r²SCAN run on monoclinic (P21/c) HfO2 with Mg on 3.12% of the cation sites, compensating vacancies on 1.56% of the O sites and uncompensated vacancies on 1.56% of the O sites, stress-free, one quasi-random Hf31MgO62 cell (remark: not checked against measurements) finished: smallest of the three pseudocubic lattice parameters = 5.115 Å, length of the middle pseudocubic axis = 5.170 Å, longest pseudocubic lattice constant = 5.287 Å
LDA run on Ga-doped antipolar orthorhombic Pbca Hf0.5Zr0.5O2 with 12.5% Ga on the cation sites and 3.12% charge-compensating O vacancies on the O sites, 0% biaxial strain relative to the polar phase's (111) plane, lowest-energy orientation for this phase, one Hf14Zr14Ga4O62 SQS cell (remark: not checked against measurements) finished: smallest of the three pseudocubic lattice parameters = 4.957 Å, length of the middle pseudocubic axis = 5.006 Å, longest pseudocubic lattice constant = 5.178 Å
GGA-PBEsol run on tetragonal (P42/nmc) Hf0.5Zr0.5O2 with N on 3.12% of the anion sites and F on 3.12% of the anion sites, stress-free, one quasi-random Hf16Zr16O60N2F2 cell (remark: not checked against measurements; the tetragonal cell is distorted, and is tetragonal only on average) finished: smallest of the three pseudocubic lattice parameters = 5.072 Å, length of the middle pseudocubic axis = 5.086 Å, longest pseudocubic lattice constant = 5.193 Å
GGA-PBEsol run on vacancy-compensated Eu-doped HfO2 (monoclinic, P21/c) with 18.8% Eu on cation sites and 4.69% vacancies on O sites, σ = 0, single SQS configuration, Hf26Eu6O61 (remark: not checked against measurements) finished: smallest of the three pseudocubic lattice parameters = 5.190 Å, length of the middle pseudocubic axis = 5.212 Å, longest pseudocubic lattice constant = 5.327 Å
HSE run on tetragonal (P42/nmc) HfO2 with S on 3.12% of the anion sites, no applied stress or strain, modeled with a Hf32O62S2 cell (remark: not checked against measurements; the tetragonal cell is distorted, and is tetragonal only on average) finished: smallest of the three pseudocubic lattice parameters = 5.117 Å, length of the middle pseudocubic axis = 5.131 Å, longest pseudocubic lattice constant = 5.224 Å
LDA run on Ca/Nb co-doped orthorhombic Pbcn HfO2 with 3.12% Ca and 6.25% Nb on the cation sites, σ = 0, single SQS configuration, Hf29Nb2CaO64 (remark: not checked against measurements) finished: smallest of the three pseudocubic lattice parameters = 4.883 Å, length of the middle pseudocubic axis = 5.146 Å, longest pseudocubic lattice constant = 5.647 Å
r²SCAN+rVV10 run on Al,Ta co-doped antipolar orthorhombic Pbca HfO2 with 6.25% Al and 6.25% Ta on the cation sites, -2% biaxial strain relative to the polar phase's (001) plane, lowest-energy orientation for this phase, one Hf28Al2Ta2O64 SQS cell (remark: not checked against measurements) finished: smallest of the three pseudocubic lattice parameters = 4.880 Å, length of the middle pseudocubic axis = 5.129 Å, longest pseudocubic lattice constant = 5.190 Å
r²SCAN+rVV10 run on orthorhombic antipolar Hf0.25Zr0.75O2 (space group No. 61, Pbca) containing titanium on 3.12% of its cation sites, σ = 0, single SQS configuration, Zr24Hf7TiO64 (remark: not checked against measurements) finished: smallest of the three pseudocubic lattice parameters = 5.013 Å, length of the middle pseudocubic axis = 5.068 Å, longest pseudocubic lattice constant = 5.242 Å